formula & symmetry & case & theory & remark & result \\
\hline
Sc2In3GaN6 & C2/m & neutral In-on-Sc antisite, 36-atom cell, from the pure elements & HSE06 & doubtful: it includes the strain energy of another functional's geometry & formation energy 4.5 eV \\
KNbO3 & Amm2 & C substituting for O (6-fold site), 1 in 18 & HSE06 & - & theoretical widest band gap in the vicinity of the Fermi level 2.272 eV; theoretical energy separation between the highest filled and lowest empty states 2.272 eV; total spin magnetic moment of the cell 2 μB \\